Simulation summary

a Ga dangling bond (backed by two As and one O) near the interface of Al2O3 on Ga-terminated GaAs(001), 0.5 Å into the GaAs from interface 2, the lower cation-terminated (001) face of GaAs against Al2O3, total charge +1, reaction: Ga-H → bare Ga + H in a nearby bond
functional: HISS
remark: one path at one site in one model; not checked against measurements
energy of the transition state relative to the neutral passivated site alone and a hole at the valence edge of GaAs: 1.59 eV
energy of the final state relative to the neutral passivated site alone and a hole at the valence edge of GaAs: 1.43 eV